DFT results

Ru2GeSi (P21), +2.4% biaxial strain parallel to (010)
functional: PET-OMAD-S+D3(BJ) (machine-learned potential)
ΔE vs. the undeformed cell: 12.73 meV/atom
mean in-plane normal stress in the tension-positive convention: 6.406 GPa

Bi8O8Te3S (P4/mmm), applied [110]–[001] shear of +3%
functional: DFT (r2SCAN)
ΔE vs. the undeformed cell: 0.559 meV/atom
shear stress: 0.390 GPa

Pt5Pd2Zn (I4/mmm), +1.2% biaxial strain in the (100) plane
functional: SOGGA11
N(E) within ~0.2 eV of EF: 1.015 states/eV per atom

PbGe7SeTe7 (Cm), -3% uniaxial strain along [100]
functional: DFT (r2SCAN)
cell parameter a: 14.70 Å
average nearest-neighbour interatomic distance: 2.782 Å

Pb2ZnS2Se (Cmc21), -1% biaxial strain parallel to (001)
functional: DFT (r2SCAN)
cell parameter a: 11.90 Å
b-axis lattice constant: 9.136 Å
c lattice constant: 6.303 Å
crystallographic density Dx: 6.035 g/cm³
average nearest-neighbour interatomic distance: 2.464 Å
shortest Pb–neighbor distance in the first coordination shell: 2.663 Å

VInSbF6 (P3), parallel spin alignment
functional: rev-vdW-DF2
maximum spin magnetic moment on a single atom: 2.588 Bohr magnetons

MoPt3 (Pm-3m), -1.5% biaxial strain parallel to (001)
functional: MEAM (force field)
ΔE vs. the undeformed cell: 4.614 meV/atom
mean in-plane normal stress in the tension-positive convention: -3.440 GPa

LiCo2IO6 (R3)
functional: PET-OMat-S (machine-learned potential)
B0: 117 GPa